Computed values

HfCu2N2 (P-3m1); HSE; calculated minimum direct energy gap: 0.55 eV; crystal density: 10.05 g cm⁻³; energy relative to competing phases: 334 meV/atom
orthorhombic MgGeN2 (Pna21); r²SCAN; G-modulus: 92 GPa; modulus of elasticity: 232 GPa
Pr2Cr2Si4C (Cmmm), no spin; GGA-PBE; formation enthalpy: -0.47 eV per atom
RbWF7 (R3); GGA-PBE; magnetic moment per atom: 0.00 μ_B/atom
IrLa2Si2 (Cc); GGA-PBE; formation enthalpy: -0.81 eV per atom
FeHgRbF6 (F-43m); r2SCAN+U; crystal density: 4.99 g cm⁻³; energy relative to competing phases: 41 meV/atom
Ba2LaBiO6 (I4/m); HSE; formation enthalpy: -2.39 eV per atom
BiMnO3 (R3); r2SCAN+U; magnetic moment per atom: 0.80 μ_B/atom [expt.: BiMnO3 (phase not stated): saturation moment per atom = 0.72 μB (bulk, low temperature, per perovskite unit cell)]
LaRh6In4 (P-6m2); r²SCAN; crystal density: 9.86 g cm⁻³; energy relative to competing phases: 230 meV/atom; cohesive energy Ec: 4.54 eV per atom; DOS at the Fermi level: 0.89 per eV per atom
Y3O3ICl2 (C2/m); HSE; calculated minimum direct energy gap: 4.59 eV
Na2CuSbS4 (I-42m); r²SCAN; magnetic moment per atom: 0.00 μ_B/atom
ZnTa4B4 (Immm); GGA-PBE; calculated bandgap energy: 0.00 eV